hydroxylated (101) face of α-cristobalite SiO2 with 4.9 OH nm⁻² present as single silanols, band of the Ta-O stretch of OH bonded to Ta (one mode per cell) at the reacting site after the step Ta-O-H* + HfCl4 → Ta-O-HfCl3* + HCl (earlier: TaCl5 binds at O-H and loses Cl as HCl, then H2O replaces the grafted group's Cl with OH, releasing HCl (four times)), 1.6 nm² surface cell
functional: r2SCAN+rVV10
remark: not checked against measurements; the product may have lower forms; less sure, as it couples to atoms that were held
infrared intensity per cell for polarization perpendicular to the surface: 66 km/mol

CH2C(C)C(C)CH2* dissociation into CH2C(C)CC* and CH2* on the Al/Ru-terminated RuAl(110) surface
functional: RPBE//rev-vdW-DF2
remark: not checked against measurements
ΔE_rxn (species adsorbed separately): 0.51 eV

Pb-doped GaN (P63mc, 6.25% of Ga sites substituted, 2.7×10²¹ cm⁻³), regularly spaced neutral dopants, constrained to the pristine r2SCAN cell, no SO coupling
functional: r2SCAN meta-GGA
remark: not checked against measurements; its carriers are neither clearly free nor bound
valence-band shift ΔE_v relative to the undoped crystal, aligned at the host cores: 0.015 eV
spectral weight retained by the valence band edge: 88 %
Pb character of the VBM: 2.5 %
energy of the minority-spin valence band edge relative to the majority-spin edge: 0.068 eV

O DB (two Hf backbonds) + H near the a-HfO2/ML-WS2 interface, 1.2 Å into the a-HfO2 from interface 2
functional: r2SCAN+rVV10
remark: one site in one model; this method missed its lab check
O–H separation at charge state 0: 0.965 Å
ω_e of the O-H stretch, charge state 0: 3751 cm^-1
anharmonic O-H stretch wavenumber, charge state 0: 3572 cm^-1
harmonic ω(O-D) at charge state 0: 2730 cm^-1
anharmonic stretch wavenumber of the O-D bond, charge 0: 2635 cm^-1

the gas-phase ligand exchange Cu(dmap)2 + AlH(CH3)2 → CuH(dmap) + Al(dmap)(CH3)2, dmap: 1-dimethylamino-2-propoxide
functional: transition-state theory with Eckart tunneling on ωB97M-V//ωB97X-D3(BJ)
remark: not checked against measurements; in ωB97M-V at 300 °C it's limited by collisions, so only an upper bound; overstated, as the saddle lies below the reactants; the pair may be trapped as a complex
log10 k_HPL at 100 °C (k in cm³/molecule/s): -9.5
log10 k_HPL at 200 °C (k in cm³/molecule/s): -9.4
log10 k_HPL at 300 °C (k in cm³/molecule/s): -9.4
log10 k_HPL at 400 °C (k in cm³/molecule/s): -9.4

amorphous In-Ga-Zn-O (In:Ga:Zn = 5:1:3), O atom (neighbours Zn at 1.98 Å (which has 4 O), In at 2.18 Å (5 O), In at 2.23 Å (6 O), In at 2.29 Å (5 O); 2.73 Å from the defect) at an O vacancy with one H 2.4 Å away (charge 0; as H on metal; the missing O was bonded to 2 In, 1 Ga and 1 Zn; the metals nearest to the vacant site are In at 2.0 Å, In at 2.0 Å, In at 2.6 Å, In at 3.3 Å and Ga at 3.5 Å)
functional: r2SCAN meta-GGA
remark: not checked against measurements; a learned potential made the glass; the structure isn't a minimum in HSE06; it may ionize in a larger cell; this form is never the stable one in HSE06
isotropic hyperfine interaction constant of the ¹⁷O nucleus: -102 MHz
principal value of A(¹⁷O) with the smallest magnitude: -93.0 MHz
¹⁷O HFC tensor principal value of intermediate magnitude: -93.0 MHz
largest-magnitude principal value of the ¹⁷O hyperfine tensor: -122 MHz

CO/fluorinated hexagonal La2O3(0001), 15.0 nm⁻² F, molecular adsorbate, areal density 0.83 nm⁻²
functional: r2SCAN+rVV10
remark: one of several forms of this termination; the surface is metastable, as it has a lower form
energy cost of deforming the surface to its adsorbed geometry: 0.01 eV
molecular deformation energy on adsorption: 0.00 eV
adsorbate-surface interaction energy relative to the deformed fragments: -0.35 eV
E_ads,nl (nonlocal dispersion part of the adsorption energy): -0.09 eV
change in vibrational zero-point energy (ZPE) due to adsorption: 0.04 eV
top harmonic vibrational wavenumber of the adsorbate: 2233 cm^-1

additional F atom in a-TaC, averaged over supercells, no ZPE correction
functional: PBEsol on rescaled r2SCAN geometries
remark: not checked against measurements; the glass itself settled at a site, which makes this unsure; a most stable site has a host atom moved to another place, and a lower one may have been missed; a site's energy may be too low, if the glass itself settled; a learned potential made the glass
dissolution energy per atom from gaseous F2 at the most stable site: -3.89 eV

wurtzite GaN, Nb_{Ga} center, lowest-energy configuration for each charge state
functional: DD-r2SCAN
remark: not checked against measurements
P_min (q = +1, E_F at VBM), lowest principal value of the elastic dipole tensor P_ij (P > 0 for expansion): 2.9 eV
middle principal elastic dipole moment at charge +1, Fermi level at VBM (sign convention: positive expands the crystal): 9.2 eV
P_1 in the +1 charge state for E_F = E_v (elastic dipole principal values ordered P_1 ≥ P_2 ≥ P_3, positive for dilatation of the crystal): 11.8 eV

the reaction Hf(N(CH3)2)2(Cp)* → Hf(N(CH3)2)(Cp)* + N(CH3)2* on Hf/N-terminated HfN(100)
functional: rev-vdW-DF2
remark: this method puts whole depositions too far uphill
ΔE_rxn (species adsorbed separately): 0.09 eV

the gas-phase silylation Ta(CH3O)5 + SiH4 → Ta(CH3O)4(SiH3) + CH3OH
functional: transition-state theory with Eckart tunneling on ωB97M-V//ωB97X-D3(BJ)
remark: not checked against measurements
log10 P_rxn (per collision, T = 100 °C, high-pressure limit): -23.2
log10 P_rxn (per collision, T = 200 °C, high-pressure limit): -19.2
log10 P_rxn (per collision, T = 300 °C, high-pressure limit): -16.6
log10 P_rxn (per collision, T = 400 °C, high-pressure limit): -14.7

second transition state in the aqueous cleavage of the Si-H bond of SiH(OH)2-H by HF, 3 further explicit waters, etchant at 1 mol/L, associative path; at this point: Si-H breaks and H transfer
functional: B3LYP-D4/C-PCM
r(Si–H_leaving): 1.700 Å
imaginary frequency magnitude: 939 cm^-1

O at an interstitial site in amorphous In-Ga-Zn oxide (In:Ga:Zn = 2:1:2 at. ratio), at a site where it rests at charge 0 as a peroxide ion, with O bonded to Ga at 1.97 Å, In at 2.24 Å, and O bonded to Zn at 1.98 Å, Zn at 2.00 Å, Zn at 2.43 Å
functional: r2SCAN meta-GGA
remark: a learned potential made the glass; not checked against measurements, and a related check on crystals missed; the RPA puts such levels lower in energy; one site in one model; a lower form exists; includes a lasting rearrangement of the glass
(2-/0) thermodynamic transition level below the conduction band edge: 0.63 eV

amorphous phase of Nb2O5, reaction Nb-O + H2 → Nb-H + H-O of one molecule with one Nb-O bond, scission of a representative 1.89 Å bond, with 7 O around the attacked niobium and 2 Nb subtending 139° at the leaving oxygen
functional: transition-state theory on r2SCAN+rVV10
remark: not checked against measurements; a learned potential made the glass; other bonds change too; reducing the cations instead may be far more favourable; the attacked bond doesn't fully break; no tunnelling or back reaction
log10 of the pre-exponential factor in s⁻¹ at 25 °C, including the zero-point contribution: 11.5
log10 of the pre-exponential factor in s⁻¹ at 400 °C, including the zero-point contribution: 11.5
log10 of the pre-exponential factor in s⁻¹ at 900 °C, including the zero-point contribution: 11.4

the reaction SiH2I2* → SiH2I* + I* on Si-terminated C54-TiSi2(111) precovered with 17.6 Ti per nm², 1.36 nm² cell
functional: optB88-vdW//rev-vdW-DF2
remark: the same calculation in rev-vdW-DF2 missed its lab check on clean surfaces' barriers; no saddle, as the path falls straight to the products; a reactant or product has no intact minimum; further bonds break past the saddle
barrier along the proposed path, relative to the gas-phase reactant: -1.08 eV

gaseous WOCl4(thf), name: tetrachlorooxo(tetrahydrofuran)tungsten
functional: ωB97M-V//ωB97X-D3(BJ)
remark: not checked against measurements; an electronic state is unsure
vertical IP: 10.61 eV